compound & space group & system & functional & result & lab value \\
\hline
hexagonal AlGaGeSiAs2 & P6_3mc, #186 & - & HSE06 hybrid DFT & HSE06 Fermi surface complexity factor for electrons 14.6; effective mass m* of electrons along the axis of smallest mass from the HSE06 hybrid functional 0.30 m₀; me* (HSE06, heaviest direction) 0.66 m₀; HSE06 minimum direct CB1–CB2 splitting near the CBM 0.00 eV; assured Fermi surface complexity factor for electrons from HSE06 14.6; assured HSE06 electron DOS effective mass 2.18 m₀ & - \\
cubic perovskite BaNbO3 & Pm-3m & spin-orbit: if heavy & r2SCAN meta-GGA & 300 K resistivity of 8-nm-wide square nanowires from r2SCAN, corrected for spin-orbit interaction where applicable 20.7 μΩ-cm & - \\
tetragonal PtPdK2Cs2C4 & P4_12_12, #92 & - & r2SCAN meta-GGA & density ρ 4.35 g/cc; decomposition energy (negative if stable) 32 meV atom⁻¹; cohesive energy of the solid 4.42 eV atom⁻¹ & - \\
rhombohedral Ge3As2Te6 & R3m, #160 & - & rev-vdW-DF2 & magnetic moment 0.00 μB/atom & - \\
monoclinic Au2MgO4 & C2/c, #15 & temperature: 300, mass of: Mg, mass: 200.0 & Boltzmann equation in r2SCAN, with Mg's mass set to 200 & Tr(κph)/3 at room temperature from the phonon Boltzmann equation at the r2SCAN level, with one atomic species assigned a different mass 3.74 W m⁻¹ K⁻¹; lattice thermal conductivity along the most conductive direction at room temperature (BTE, r2SCAN, atomic mass of one element changed) 4.32 W m⁻¹ K⁻¹; lattice thermal conductivity along the least conductive direction at room temperature (BTE, r2SCAN, one element's atomic mass modified) 3.44 W m⁻¹ K⁻¹; ratio of maximum to minimum directional lattice thermal conductivity at room temperature from the Boltzmann transport equation with r2SCAN and an altered atomic mass for one element 1.26; isotopically pure average lattice thermal conductivity at room temperature (r2SCAN, BTE, one element's mass changed) 3.78 W m⁻¹ K⁻¹; average frequency-normalised phonon broadening at room temperature from Boltzmann transport in r2SCAN with a modified mass for one element 1.84 % & - \\
triclinic RhGa2ScO6 & P-1, #2 & - & r2SCAN meta-GGA & volume 11.4 Å^3/atom & - \\
monoclinic BeLiF3 & C2/c, #15 & - & r2SCAN meta-GGA & static dielectric constant ε0 5.3 & - \\
tetragonal Al2FeO4 & I4_1/amd, #141 & - & HSE06, on the structure from r2SCAN+U, of the electrons alone, at long wavelengths & index of refraction calculated with HSE06 1.825; birefringence at the HSE06 level 0.045 & Al2FeO4 (hercynite, Fd-3m): refractive index = 1.835 (at 589 nm) \\
FePdAs & P21/m & - & r2SCAN meta-GGA & density ρ 8.97 g/cc; decomposition energy (negative if stable) 51 meV atom⁻¹; cohesive energy of the solid 4.07 eV atom⁻¹; electronic density of states at the Fermi level N(EF) 0.44 per eV per atom & - \\
NaCu3O2 & Ibam & - & r2SCAN+U & volume 12.8 Å^3/atom & - \\
CrMoSiO6 & P42nm & temperature: 300 & Boltzmann equation in r2SCAN+U & average frequency-normalised phonon broadening at room temperature from r2SCAN+U Boltzmann transport calculations 0.72 %; wave-like tunneling fraction of the lattice thermal conductivity at room temperature from the Boltzmann transport equation with r2SCAN+U 1.21 % & - \\
Na5SrNbP4 & Cmc21 & temperature: 900, bands: hse06, carriers: holes, doping: 19 & AMSET without the carriers' screening of phonons (r2SCAN's bands fitted to HSE06's, with spin-orbit coupling) & AMSET hole drift mobility at T = 900 K 0.0 cm²/Vs; AMSET-calculated p-type mobility at 900 K along the axis with the second-highest mobility 0.0 cm²/Vs; ratio of POP to total scattering rate for holes in the pristine crystal at T = 900 K 90 %; polar optical phonon scattering rate of holes in the pure crystal at 900 K 799.7 per ps; AMSET carrier mobility at a p-type doping level of 10¹⁹ cm⁻³ and T = 900 K 0.0 cm²/Vs; hole conductivity σp from AMSET (10¹⁹ holes/cm³, 900 K) 0.00 S/cm & - \\
monoclinic HgSbO3 & C2/m, #12 & - & HSE06 hybrid DFT & volume 18.3 Å^3/atom & - \\
monoclinic Hg2S2O7 & C2, #5 & - & r2SCAN+D4 & density ρ 6.01 g/cc; decomposition energy (negative if stable) 15 meV atom⁻¹ & - \\
monoclinic TiCuGdLaO6 & P2_1/m, #11 & - & r2SCAN+U & theoretical Eg 2.15 eV & - \\
hexagonal Al2MoMgB8 & P6/mmm, #191 & - & r2SCAN meta-GGA & logarithmic average phonon frequency ω_log 33.7 meV; intrinsic London penetration depth calculated with r²SCAN 54 nm; ξ_clean (r²SCAN) 193 nm; Fermi-surface variation of the superconducting energy gap Δ calculated with r2SCAN 83 %; r2SCAN-calculated λ × mean-squared phonon energy 1469 meV² & - \\